First-principles data

- hexagonal cobalt metal (Co) (P6_3/mmc), free-standing (0001) slab, 1.19 nm thick,, 6 atomic layers: RPBE on rescaled PBEsol geometries (remark: a lower magnetic state may have been missed) largest atomic moment, m_max 1.77 μB, algebraically smallest magnetic moment on any atom (largest moment defined as positive) 1.68 μB, net magnetic moment per 6-atom cell (sum of atomic moments) 10.30 μB
- cubic elemental rhodium (Rh) (Fm-3m), free-standing (111) slab, 1.1 nm thick,, 5 atomic layers: PBEsol on rescaled r2SCAN geometries (remark: functionals differ widely on its moments) largest atomic moment, m_max 0.00 μB